Computed values

Mo(110) (clean surface), N atom (in C2H5N; bonded to 2 C, and to 2 Mo of the surface) of the adsorbed product of the step NMe2* → MeN=CH2* + H* (earlier: NMe2 is adsorbed alone), surface coverage 0.89 nm⁻²; r2SCAN ΔSCF on r2SCAN+rVV10 geometries (remark: its lab check passed, but had no case like this; the product may have lower forms); BE(N 1s) relative to the Fermi edge with single-line experimental calibration: 398.38 eV
solid Ga(C8H14NO)Cl2 (C8H14NO has SMILES CC([O-])=CC(C)=NC(C)C), molecular crystal, space group P21/c, 4 formula units per primitive cell; rev-vdW-DF2; shortest intermolecular Ga···C distance: 3.91 Å
AlEt2Cl adsorbed on bare Cu(111), intact molecule, surface coverage 1.14 nm^-2; r2SCAN+rVV10; shortest adsorbate–surface Al–Cu distance: 2.60 Å; shortest adsorbate–surface Cl–Cu distance: 2.40 Å; largest Al-Cl bond length change upon adsorption: 0.170 Å; largest Al-C bond length change upon adsorption: 0.047 Å; largest C-H bond length change upon adsorption: 0.013 Å
bilayer of WSSe (S-W-Se from the bottom) on MoSSe (Se-Mo-S from the bottom) in AbA CaC stacking, stacking order: bottom → top, anions: uppercase, in-plane lattices: strained to match; r2SCAN+rVV10 (remark: not checked against measurements); E_VBM(Γ) − E_vac (top side): -4.777 eV; VBM weight on layer 1 from the bottom: 46 %; VBM weight on layer 2 from the bottom: 54 %; CBM energy at the K point referenced to the top-surface vacuum level: -3.762 eV; wavefunction weight on layer 1 from the bottom at the conduction band edge E_c: 100 %; wavefunction weight on layer 2 from the bottom at the conduction band edge E_c: 0.00 %
bare Ru(0001) slab, reaction HfCp2Cl2 → C10H9Cl2Hf* + H* (by C-H scission; HfCp2Cl2 = dichlorobis(cyclopentadienyl)hafnium) at a full inhibitor layer of bis(dimethylamino)dimethylsilane (bound by SiMe2(NMe2)2 → SiC6H17N2* + ½ H2; 1.9 per nm²), 1.57 nm² of surface per supercell; r2SCAN+rVV10 (remark: an unconfirmed saddle; the inhibitors move aside, over an unknown barrier); Bader atomic charge of the Ru atom taking part in the reaction, at the transition state: 0.07 e; Bader atomic charge of the C atom taking part in the reaction, at the transition state: -0.26 e; Bader atomic charge of the H atom taking part in the reaction, at the transition state: -0.03 e
Si(100)-2×1 with both atoms of every dimer capped by a single H, reaction Si-H* + MoOCl4 → Si-MoOCl3* + HCl (ligand exchange on a hydrogen-ended surface), slab model with a 1.18 nm² lateral cell; r2SCAN+rVV10 (remark: not checked against measurements; a more strongly bound state lies off this path); reactant adsorption energy (negative if bound): -0.75 eV
gaseous CH3NNH, 10 Pa in 100 Pa of N2; unimolecular rate theory on ωB97M-V//PBE0-D3(BJ) (remark: this method missed its lab check on main-group rates); upper bound on the total one-step unimolecular decomposition rate constant, as log10(k/s⁻¹), at 100 °C: -15.7; upper bound on the total one-step unimolecular decomposition rate constant, as log10(k/s⁻¹), at 200 °C: -9.6; upper bound on the total one-step unimolecular decomposition rate constant, as log10(k/s⁻¹), at 300 °C: -5.7; upper bound on the total one-step unimolecular decomposition rate constant, as log10(k/s⁻¹), at 400 °C: -3.0; T at which k_uni,max = 0.01 s⁻¹ (upper bound, all one-step unimolecular decomposition channels): 445 °C
bare TiN(100) surface, etch step *NH + HBr(g) → Br (on 1 Ti) + *NH-H (HBr splitting its H-Br bond; once the site has reacted with 1 HBr), periodic surface cell, 1.16 nm² in area; r2SCAN+rVV10; q_TS(Ti) of the reacting atom (Bader): 1.84 e; q_TS(N) of the reacting atom (Bader): -1.66 e; q_TS(Br) of the reacting atom (Bader): -0.39 e; q_TS(H) of the reacting atom (Bader): 0.25 e
splitting of [BF2(OH)-OH]⁻ at its B-O bond by HF with water as the solvent, with 3 extra water molecules treated explicitly, 1 mol L⁻¹ etchant, via a dissociative pathway; r2SCAN-D4/SMD//B3LYP-D4 (remark: this method missed its lab check; the change with temperature is unreliable; rough, as its top isn't a saddle); per-bond log10 TST rate (rate in s⁻¹) for 1 M etchant at T = 80 °C: 3.7
ZrO2 (polar orthorhombic Pca2₁) doped with Be on 3.12% of the cation sublattice and charge-balanced by vacancies on 1.56% of O sites, fully relaxed (zero stress), one Zr31BeO63 SQS realization, single ferroelectric domain, Voigt axes 1 ∥ long lattice vector and 3 ∥ P counted from fluorite; PBEsol (remark: not checked against measurements); piezoelectric stress constant e33: -3.01 C m⁻²; piezoelectric stress constant e31: -1.09 C m⁻²; piezoelectric stress constant e32: -2.75 C m⁻²; piezoelectric stress constant e15: 0.30 C m⁻²; piezoelectric stress constant e24: 0.94 C m⁻²
antipolar orthorhombic (Pbca) ZrO2 with Gd on 12.5% of the cation sites, Ce on 6.25% of the cation sites and compensating vacancies on 3.12% of the O sites, stress-free, one quasi-random Zr26Gd4Ce2O62 cell; r2SCAN+rVV10 (remark: not checked against measurements; the antipolar phase is strongly distorted); min(a_pc, b_pc, c_pc): 5.126 Å; median of the three pseudocubic lattice parameters: 5.180 Å; largest of the three pseudocubic cell lengths: 5.262 Å
dual cation-doped m-HfO2 (P21/c) with Y on 3.12% and Sc on 3.12% of cation sites and charge-compensating vacancies on 1.56% of O sites, unstressed, disorder represented by a single Hf30YScO63 quasirandom cell; HSE06 (remark: not checked against measurements); calculated band gap E_g (counting any defect levels): 5.3 eV
gas-phase dissociative ionization e⁻ + CMe4 → CH2tBu⁺ (rearranged) + H + 2 e⁻, parent molecule: neopentane; r2SCAN-D4//ωB97X-D3(BJ); thermodynamic threshold energy at 0 K: 10.59 eV
hydrogenated amorphous carbon (a-C:H, 36 at.% H, C96H54 cell), one NH3 molecule, at the bottleneck of a single glass model, 21-ring of C atoms, centered 1.25 Å from the nearest atom of the undeformed glass, closest gas–glass pair H–H at 1.65 Å; r2SCAN+rVV10 (remark: not checked against measurements; the glass is a bond-switching model; for the intact gas, which may also react with the glass); bottleneck energy of the easiest permeation path through the glass, relative to the permeant in vacuum: 1.30 eV; overall diffusion barrier along the optimal minimum-energy path (MEP) through the glass, referenced to the lowest-energy site: 1.88 eV; zero-point energy correction to the permeation barrier: 0.10 eV
gaseous AlMeEt, name: ethyl(methyl)aluminium; ωB97M-V//ωB97X-D3(BJ); energy of the relaxed cation relative to the cation at the neutral geometry: -0.86 eV; ΔE for anion relaxation from the neutral equilibrium structure: -0.25 eV
LuAuIn [P-62m], structure optimized with r2SCAN; LAK; v_F (Fermi-surface average): 7.07 ×10⁵ m/s
amorphous multicomponent oxide with In, Ga and Zn cations in a mole ratio of 2:3:1, Ga atom (bonded to 4 O; 2.35 Å from the defect) at interstitial H (charge +1; as a hydroxyl; nearest metals Ga at 2.4 Å, In at 2.6 Å, In at 2.9 Å, Zn at 3.0 Å and Ga at 3.1 Å); r2SCAN (remark: not checked against measurements; a learned potential made the glass; includes a lasting rearrangement of the glass; without the cell's charged background, about 0.2 eV higher per unit of positive charge; with the core hole its sign may differ); initial-state chemical shift of the Ga 1s binding energy from its mean in the defect-free film: 0.22 eV; defect-induced initial-state shift in the Ga 1s binding energy of the same atom: 0.36 eV
H-covered Si(001)-2×1, neutral P atom on Si's site, 2.36 nm² cell; r2SCAN+rVV10 (remark: this method missed its lab check); segregation energy from the ninth to the top atomic layer, negative if favourable: 0.16 eV; E_seg, 9th → 2nd layer (negative if favorable): -0.02 eV; segregation energy from layer 9 to layer 3 (between dimer rows), negative if favorable: 0.25 eV; segregation energy from the ninth to the third atomic layer (under a dimer row), negative if favourable: -0.15 eV; segregation energy from layer 9 to layer 4 (between dimer rows), negative if favorable: 0.16 eV; E_seg, 9th → 4th layer, under a dimer row (negative if favorable): -0.09 eV
amorphous In-Ga-Zn oxide (In:Ga:Zn = 1:1:4), O atom (bonded to 4 Zn; 2.82 Å from the defect) at an O vacancy holding one H (charge -1; as H on metal; the missing O was bonded to 1 Ga and 3 Zn; nearest metals Ga at 1.7 Å, Zn at 2.0 Å, Zn at 2.5 Å, Zn at 2.6 Å and Zn at 3.3 Å); LAK on r2SCAN geometries (remark: such values missed their lab check; a learned potential made the glass; it may ionize in a larger cell; metals trap two of the electrons, and in HSE06 such forms are almost never as stable as charge +1; includes a lasting rearrangement of the glass; the sign means little, as η is near 1); C_Q (e²qQ/h) of ¹⁷O: -2.51 MHz
zincite (zinc oxide), In_Zn-v_Zn complex, charge 0, spin 1/2, about C1 symmetry, nucleus: Zn with 4 O at 1.93 to 2.00 Å, 2.0 Å from the atom with the most spin; HSE06 (remark: the isotropic part lacks core polarization); ⁶⁷Zn HFC tensor eigenvalue of least magnitude: -16.5 MHz; intermediate-magnitude principal value of the ⁶⁷Zn hyperfine tensor: -17.4 MHz; largest-magnitude principal value of the ⁶⁷Zn hyperfine tensor: -22.1 MHz
polar orthorhombic (Pca21) Hf0.5Zr0.5O2, (111) film at +2% biaxial strain, one quasi-random Hf16Zr16O64 cell, uniform polarization reversal through the tetragonal structure; r2SCAN (remark: not checked against measurements); energy barrier for polarization reversal: 45.3 meV per formula unit; ½ΔP on switching, c-axis component: 45.7 μC cm⁻²
amorphous SiO2 with 4.1 Si-CH3 per nm², band of the symmetric C-H stretch of CH3 bonded to Si (6 modes per cell), computational cell 1.5 nm² in area; rev-vdW-DF2 (remark: such values missed their lab check in r2SCAN+rVV10; one small patch, and a learned potential made the glass); intensity-weighted band center in the harmonic approximation: 2958 1/cm
oxygen vacancy (V_O) close to the interface between amorphous SiO2 and amorphous InGaZnO4 (model 2), 1.8 Å deep in a-SiO2 from interface 2, bonded to 1 In and 1 Si, for E_F at the valence band edge of a-InGaZnO4 and O2 molecules as the reservoir; HISS (remark: one site in one model; not converged with the cell's size; not checked against measurements); formation energy (q = +2): -1.92 eV
amorphous InGaZnO4 with 6.9 OH per nm², C atom (bonded to 3 H and C; one of 3 alike) of intact adsorbed GaEt3, coverage 0.86 per nm²; r2SCAN+rVV10 (remark: one small patch, and a learned potential made the glass; the surface is metastable, as it has a lower form); shortest C-H bond distance: 1.09 Å; C-H bond length (max): 1.10 Å; C-C bond distance: 1.53 Å; vertical position with respect to the top non-H surface atom prior to adsorption: 2.2 Å